[MACE-MPA-0 (machine-learned potential)] Zn2TiGeO6 (R3): ΔHf = -2.07 eV per atom
[PW91] MoAg (P2_1/m) (remark: doubtful: it includes the strain energy of another functional's geometry): ΔHf = 0.41 eV per atom
[rev-vdW-DF2] CoAl (Cm): ΔHf = -0.39 eV per atom; vs lab value: CoAl (Pm-3m): formation enthalpy -0.585 eV/atom
[rev-vdW-DF2] ZrSi2C2Sn (P3m1): ΔHf = 0.06 eV per atom
[GGA-PBEsol] MgCdAl4O8 (F-43m): ΔHf = -2.80 eV per atom
[BLYP] Co3RuSi8 (Cmmm) (remark: doubtful: it includes the strain energy of another functional's geometry): ΔHf = -0.09 eV per atom
[rev-vdW-DF2] HfNbCN (P4/mmm): ΔHf = -1.24 eV per atom
[MACE-MPA-0 (machine-learned potential)] AgO2 (Fd-3m): ΔHf = 0.23 eV per atom
[LDA] ReLi2Cl6 (R-3) (remark: not the ground state; doubtful: it includes the strain energy of another functional's geometry): ΔHf = -1.28 eV per atom
[r²SCAN] Si2NbTa2C5 (Imm2): ΔHf = -0.09 eV per atom
[r²SCAN] HfTiVN3 (P3m1): ΔHf = -1.69 eV per atom
[GGA-PBE] Y6MnCoSn (Immm): ΔHf = -0.25 eV per atom
[r²SCAN] Ru2TiAl3 (Pmmm) (remark: doubtful: it includes the strain energy of another functional's geometry): ΔHf = -0.59 eV per atom
[GGA-PBEsol] BiAsO4 (I-4): ΔHf = -1.20 eV per atom; vs lab value: BiAsO4 (phase not stated): formation enthalpy -1.3736 eV/atom (298.15 K)
[LDA] TiCr3S6 (R3) (remark: doubtful: it includes the strain energy of another functional's geometry): ΔHf = -1.07 eV per atom
[revPBE] YGa5N6 (Cm) (remark: doubtful: it includes the strain energy of another functional's geometry): ΔHf = -0.41 eV per atom
[vdW-DF-cx] Au3La (Fm-3m): ΔHf = -0.65 eV per atom
[GGA-PBE] CoCuAl4 (P4/mmm): ΔHf = -0.22 eV per atom
[GGA-PBE] CuSn2 (I4/mmm): ΔHf = 0.09 eV per atom
[r²SCAN] SiGe9 (Imm2): ΔHf = 0.00 eV per atom
[PET-OMAD-S (machine-learned potential)] WNbAlN3 (P-62c): ΔHf = -0.85 eV per atom
[GGA-PBEsol] SnSiGe2 (R3m): ΔHf = 0.08 eV per atom
[r²SCAN] TiTaWSi6 (P2): ΔHf = -0.42 eV per atom
[LDA] SrCaW2S6 (P4/mmm) (remark: doubtful: it includes the strain energy of another functional's geometry): ΔHf = -1.01 eV per atom